Simulation summary

- (010)-oriented intermetallic Ni3Ga2Al surface (space group Cmmm, orthorhombic): PET-MAD, on structures that it relaxed and DFT didn't (remark: on (010), C next to Ni, O to Ga and Ni) dissociative adsorption barrier of gas-phase CO2 (MLIP, on MLIP-relaxed structures) 0.79 eV, ΔE‡(CO2* dissociation, MLIP//MLIP) 0.97 eV, E_TS for CO2 dissociation (relaxed and evaluated with an ML potential) 0.79 eV, E_ads(dissociated CO2, adjacent fragments, MLIP//MLIP) -0.26 eV